gaseous IrFCl2, name: dichlorofluoroiridium by ωB97X-D3(BJ) => Ir–F separation 1.853 angstrom, shortest Ir–Cl bond length (central atom to ligand) 2.172 angstrom, longest Ir–Cl distance from the central atom to a ligand 2.181 angstrom, θ(Cl–Ir–Cl) 102 deg, narrowest Cl–Ir–F angle 99 deg, largest angle subtended at Ir by Cl and F 158 deg
ScAl in #221, chlorine diffusing interstitially, Cl2 pressure of 1 bar, dilute limit assumed, compound phases excluded by PBEsol + harmonic transition-state theory on rescaled r2SCAN geometries and vibrations (remark: not checked against measurements) => log10 permeability in atoms/(m·s) at 100 °C -10.3, log10 permeability in atoms/(m·s) at 400 °C 2.3, log10 permeability in atoms/(m·s) at 800 °C 8.2
hcp cobalt, molybdenum–vacancy pair (Mo_{Co}–V_{Co}), in the lowest-energy configuration along its migration path by DFT-PBEsol (remark: a rival form or path lies close; the same calculation in RPBE missed its lab check) => minimum principal component of the elastic dipole tensor (positive = expansive) -3.6 eV, P_2, elastic dipole tensor eigenvalue with P_1 ≤ P_2 ≤ P_3 (positive for expansion) -1.8 eV, elastic dipole tensor, max. principal value (> 0 for expansion) 0.7 eV
Nb (niobium) in #229, slip on (100) with slip vector [001] by PBEsol on r2SCAN geometries (remark: not checked against measurements) => unstable stacking-fault energy, relaxed only along the normal 2106 mJ/m²